DFT results

With HSE06-D3(BJ)//r²SCAN+rVV10, we obtain for the reaction HfCl4 → HfCl3* + Cl* at a full inhibitor layer of butanethiol (bound by BuSH + OH* → C4H9S* + H2O; 5.2 per nm²) on non-crystalline InGaZnO4 with 6.9 surface OH groups per square nanometer (simulation cell cross-section 1.16 nm²) (remark: not checked against measurements; a surface atom is drawn up, over an unknown barrier; one patch of a glass that a learned potential made; the slab has a lower form; the top may be a constrained point on the way into the layer) a transition-state energy relative to the separated reactants of 0.44 eV and a TS energy on the inhibited surface relative to that on the uninhibited surface, each at its best site of 2.30 eV.
Calculations on the reaction O-H* + SiMe3(NHSiMe3) → O-SiMe2(NHSiMe3)* + CH4 (first ligand exchange) on non-crystalline SiO2 bearing 4.1 surface OH groups per nm² (slab area 1.45 nm² per cell) with r²SCAN+rVV10 (remark: this method missed its lab check on barriers; one patch of a glass that a learned potential made) yield an E_act (adsorbed reactants → TS) of 1.55 eV, a transition-state energy relative to the separated reactants of 0.35 eV, a reverse barrier from the adsorbed products of 2.46 eV and an overall ΔE‡ including the desorption step (greatest rise from any state to any that follows it) of 1.55 eV.